DFT results

When the reaction Hf(N(CH3)2)3(NH)* → Hf(HN(CH3)2)(N(CH3)2)2N* on Hf/N-terminated HfN(100) is calculated with RPBE//rev-vdW-DF2 (remark: this method puts whole depositions too far uphill), the energy of reaction with all species adsorbed separately is 0.77 eV.

When the breaking of the Si-O bond in a cluster model of SiO2, Si(OSiH3)F2-OSiH3, on reaction with H3PO4 in the aqueous phase (no explicit water beyond the model, etchant concentration 1 mol·L⁻¹, secondary associative path (not the lowest found)) is calculated with LC-ωPBE-D3(BJ)/SMD//B3LYP-D4 (remark: this method missed its lab check), the Δ‡G at 25 °C (greatest increase from the reactants or any preceding local minimum) is 64.7 kJ mol⁻¹.

When an O atom (bonded to 5 Zn at 1.96 to 2.26 Å) in amorphous oxide of Ga and Zn in the atomic ratio 1:2 (quenched structure 5, no defects) is calculated with r2SCAN meta-GGA (remark: such values missed their lab check; a learned potential made the glass), the ¹⁷O quadrupole coupling constant (C_Q) is -1.48 MHz and the electric-field-gradient (EFG) asymmetry η is 0.87.

When the Rh(111)/Si-terminated 3C-SiC(111) coincidence interface containing Mg (1 solute per 0.75 nm², 4:3 surface unit cell match, twist angle 30°, SiC strain 0.7% and 0.7%) is calculated with RPBE (remark: the same calculation in r2SCAN missed its lab check; an idealized interface, with no sites tried inside the SiC; the conductor would break within itself first), the Rice-Wang change in work of separation per solute atom, solute on the Rh fracture surface (negative if embrittling) is -0.30 eV.

We ran r2SCAN+rVV10 on a C atom (in C8H10O2Ru; bonded to 2 H, C and Ru; one of 2 alike) of the adsorbed product of the step Ru(dmbd)(CO)3 → Ru(dmbd)(CO)2* + CO (dmbd = 2,3-dimethylbutadiene) on hydroxyl-covered monoclinic HfO2(-111) with OH densities of 2.3 nm⁻² (terminal) and 2.3 nm⁻² (bridging) (areal coverage of 0.76 per square nanometer) (remark: the product may have lower forms) and found that its interatomic distance between bonded C and H atoms is 1.09 Å, its d(C–C) is 1.44 Å, its interatomic distance between bonded C and Ru atoms is 2.22 Å and its height along the surface normal, measured from the adsorbate-free slab's topmost heavy atom is 1.5 Å.

We ran DFT (PBEsol) on Hf diffusion in bulk Ru (remark: the same calculation in r2SCAN missed its lab check) and found that its relative energy of substitutional Hf, referenced to the most stable Hf state there is 0.00 eV and its energy of the Hf_Ru–v_Ru pair above the most favourable Hf configuration there is 2.69 eV.

When Si-H bond scission in SiH2(SiH3)-H by HF plus H3O⁺ in aqueous solution (model of silicon) (3 extra explicit H2O, [preassociated etchant] = 1 M, direct route, no adduct) is calculated with PBE0-D3(BJ)/SMD//B3LYP-D4 (remark: this method missed its lab check), the Δ‡G at 25 °C (greatest increase from the reactants or any preceding local minimum) is 95.5 kJ mol⁻¹ and the log10(k_Eyring/s⁻¹) per bond at 25 °C with 1 mol/L pre-associated etchant is -3.9.

We ran PBEsol on rescaled r2SCAN geometries on a free-standing [100] nanowire (d = 1.69 nm) of RhSi [P213, #198] (82 atoms/cell, cell formula Rh41Si41) (remark: this method missed its lab check on elements' work functions; partly reconstructed from the ideal cut) and found that its WF is 4.73 eV.

We ran r2SCAN on PBEsol geometries on randomly placed Ag atoms on Al sites in CuAl2 [I4/mcm] (2.9 per 100 lattice sites, or 4% of the Al sites) and found that its approx. Cu share of PDOS(EF) is 53 %, its approx. Al share of PDOS(EF) is 43 % and its approx. Ag share of PDOS(EF) is 5 %.

When a C atom (bonded to 3 H and C) of intact adsorbed (1,3-cyclohexadiene)(methylcyclopentadienyl)iridium on bare Cu(111) (coverage 0.67 per nm²) is calculated with r2SCAN ΔSCF on r2SCAN+rVV10 geometries (remark: its lab check passed, but had no case like this; partly dissociated, with a bond stretched by over 18%), the EB(C 1s) (EF = 0, calibrated to one experimental line) is 284.78 eV.

We ran ωB97M-V/SMD//B3LYP-D4 on the aqueous cleavage of the Si-N bond of Si(NH2)2(OH)-NHSiH3 (a cluster model of silicon nitride) by HF2⁻ (4 further explicit waters, etchant at 1 mol/L, associative path) (remark: this method missed its lab check) and found that its G_rel of the product complex (25 °C, reference: infinitely separated reactants) is -22.8 kJ mol⁻¹.

When an O atom (bonded to 3 Ga and 1 Zn at 1.85 to 2.20 Å) in amorphous In-Ga-Zn-O (In:Ga:Zn = 1:4:1) (quenched structure 5, no defects) is calculated with HSE06 on r2SCAN geometries (remark: such values missed their lab check; a learned potential made the glass), the ¹⁷O quadrupole coupling constant (C_Q) is 4.08 MHz.

When a W atom (bonded to 2 O at 2.18 to 2.26 Å and 10 W at 2.65 to 3.21 Å; 3.6 Å from the defect's centre; in the electrode's outer plane) at F on O's site (1.8 Å into the amorphous Al2O3 from the electrode's outer plane) in a stack of sandwich of non-crystalline Al2O3 between tungsten (110) slabs enriched in oxygen by 6.2 atoms per nm² is calculated with PBEsol ΔSCF on r2SCAN geometries (remark: atoms' shifts narrowly missed their lab check; one small model of the interface; the stack has a lower, rebuilt form; includes a wider rearrangement of the stack; atoms move off their sites), the W 4f7/2 core-electron binding energy (CEBE) from the Fermi level, with one-line calibration to experiment is 31.30 eV, the W 4f CLS vs. the average BE in the defect-free electrode interior is 0.14 eV, the initial-state W 4f CLS vs. the mean electrode-interior line without the defect is 0.27 eV and the W 4f BE shift due to core-hole screening, relative to the mean line inside the electrode with the defect absent is -0.13 eV.

We ran ωB97X-D3(BJ) on the gas-phase silylation TaI5 + SiHCl3 → Ta(SiCl3)I4 + HI (remark: an atom bridges the metal and another atom in the product) and found that its 298 K reaction entropy at 1 bar is -19.8 J/(mol K) and its ΣZPE(products) − ΣZPE(reactants) is -8.0 kJ mol⁻¹.

We ran DFT (PBEsol) on an anatase TiO2/SiO2 (100) superlattice (2 and 2 cation planes in turn, stress-free, space group P2/m, the ideal anatase cell's axes, single domain at 0 K and fixed strain) (remark: the same calculation in r2SCAN+rVV10 missed its lab check) and found that its k value normal to the layers between fields of ±1 MV/cm is 12.2, its out-of-plane ΔP at E = 1 MV/cm is 0.99 μC cm⁻² and its energy storage density at 1 MV/cm perpendicular to the layers is 0.49 J/cm³.

When a bilayer of GaSe-type GaInTe2 (Te-Ga-In-Te from the bottom) with its upper layer shifted 5/12 of the cell's long diagonal from AbbA AbbA stacking (sites lettered from the bottom, anions in capitals, AbbA BccB is at 1/3) is calculated with r2SCAN+rVV10 (remark: not checked against measurements), the ΔE vs. AbbA BccB stacking is 11.97 meV per unit cell, the interlayer spacing d (between the facing atomic planes) is 3.539 Å and the dipole potential step (upper vacuum relative to lower vacuum) is -260.7 mV.